Simulation summary

Q: What does r2SCAN give for PdNb$_{2}$Te$_{4}$ [No. 12]?
A: The calculated energy band gap is 0.00 eV.

Q: What does PBEsol+DMFT give for CrNb$_{2}$Ti$_{2}$N$_{5}$ [No. 166] (R$\bar{3}$m ordering, 29% unlike pairs)?
A: The calculated energy band gap is 0.00 eV.

Q: What does TM give for CuRu$_{2}$Zr$_{3}$ [No. 123] (lattice parameters set to Zr$_{3}$Fe$_{2}$Cu values)?
A: The calculated energy band gap is 0.00 eV.

Task: estimate the LDA result for Sn$_{2}$Na$_{2}$O$_{5}$ [No. 12].
Answer: calculated energy band gap 1.00 eV

Q: What does HSE06 give for Ta$_{2}$ScLuN$_{4}$O$_{2}$ [No. 42]?
A: The calculated energy band gap is 2.14 eV.

Task: estimate the r2SCAN result for HgNi$_{7}$ [No. 225].
Answer: calculated energy band gap 0.00 eV

Task: estimate the HSE06 result for Pd4AuCuSn4 [Pm] (+2.4% uniaxial strain along [010]).
Answer: calculated energy band gap 0.00 eV

Q: What does evGW0@r²SCAN give for cyclododecasulfur (S)?
A: The calculated energy band gap is 3.81 eV.
In the lab, S (Fddd) shows a band gap of 2.6 eV (300 K).

Task: estimate the LAK result for C$_{4}$H$_{4}$As$_{8}$ [No. 14] (under 16 GPa pressure).
Answer: calculated energy band gap 0.00 eV

Task: estimate the HSE06 result for Mg2AgGaTe3Se [Cm].
Answer: calculated energy band gap 2.16 eV

Q: What does HSE06 give for Sc$_{2}$O$_{2}$Se [No. 71]?
A: The calculated energy band gap is 3.18 eV.

Q: What does LDA give for Cr3Al4 [I4/mmm]?
A: The calculated energy band gap is 0.00 eV.

Q: What does r²SCANh give for ZrP$_{2}$O$_{6}$H$_{2}$ [No. 164] (+0.8% (0001) biaxial strain)?
A: The calculated energy band gap is 5.78 eV.

Q: What does HSE06 give for SnNi$_{4}$SiO$_{8}$ [No. 216] (up-up-down-down antiferromagnetic order)?
A: The calculated energy band gap is 3.35 eV.

Q: What does HISS give for Li7In [P-1]?
A: The calculated energy band gap is 0.00 eV.

Task: estimate the HSE06 result for HfZr2Pd4As4 [Pm] (+1.5% uniaxial strain along [001]).
Answer: calculated energy band gap 0.00 eV

Task: estimate the r²SCAN-L result for RhPtCa$_{2}$Si$_{2}$ [No. 11].
Answer: calculated energy band gap 0.00 eV

Task: estimate the HSE06+D3(BJ) result for AuPSe$_{2}$ [No. 6].
Answer: calculated energy band gap 0.55 eV

Q: What does MN12-SX give for MgK$_{2}$Cl$_{2}$I$_{2}$ [No. 139] (under 0.5 GPa pressure)?
A: The calculated energy band gap is 4.86 eV.

Q: What does HSE06 give for ordered Ge$_{0.125}$Si$_{0.875}$ [No. 166]?
A: The calculated energy band gap is 0.87 eV.

Q: What does r2SCAN give for AlIrNbLi [No. 111] (+1.6% biaxial strain in (100), no Poisson relaxation)?
A: The calculated energy band gap is 0.00 eV.

Q: What does HSE06 give for NbW4Mo5 [P4/mmm]?
A: The calculated energy band gap is 0.00 eV.

Q: What does HSE06 give for NiNa$_{3}$O$_{2}$ [No. 136]?
A: The calculated energy band gap is 2.82 eV.

Task: estimate the HSE06+D3(BJ) result for Al4S3Se2Te [Cm].
Answer: calculated energy band gap 0.00 eV

Task: estimate the r2SCAN result for In3Al2As4Sb [R3m].
Answer: calculated energy band gap 0.49 eV

Task: estimate the M06-SX result for C$_{2}$Br$_{6}$Zn [No. 14] (under 2 GPa pressure).
Answer: calculated energy band gap 3.79 eV

Task: estimate the DD-RSH-CAM result for C6H8N2O2 [P21/c] (at 2 GPa).
Answer: calculated energy band gap 4.44 eV

Task: estimate the TPSS result for L10 CuAu (under uniaxial strain of +1.6% in the [110] direction).
Answer: calculated energy band gap 0.00 eV

Q: What does HSE06 give for BiInCd$_{2}$O$_{6}$ [No. 146]?
A: The calculated energy band gap is 1.41 eV.

Q: What does HSE06 give for Ga$_{3}$In$_{2}$P$_{2}$Sb$_{3}$ [No. 160] (lattice parameters set to In$_{2}$Al$_{3}$P$_{2}$Sb$_{3}$ values)?
A: The calculated energy band gap is 0.00 eV.

Task: estimate the HSE06 result for TiZrSnSe$_{6}$ [No. 8].
Answer: calculated energy band gap 0.63 eV

Q: What does rMS-RPBEl give for AgAcTeO$_{6}$ [No. 149]?
A: The calculated energy band gap is 0.00 eV.